{"formula": "Pd_1 on Ir(100)", "xc": "r²SCAN+rVV10", "adatom–surface-atom exchange energy [eV]": 0.984}